Simulation summary

Crystal	System	Theory	Remark	Mean H-Ni ICOHP (added H bonded to 1 Al and 2 Ni) [eV]	Mean H-Ni bond order ICOBI (added H bonded to 1 Al and 2 Ni)	Mean H-Al ICOHP (added H bonded to 1 Al and 2 Ni) [eV]	Mean H-Al bond order ICOBI (added H bonded to 1 Al and 2 Ni)
clean NiAl(110) surface after uptake of 4.3 H atoms/nm²	0.92 nm² surface cell	r²SCAN+rVV10	from a provisional projection	-1.34	0.17	-2.28	0.31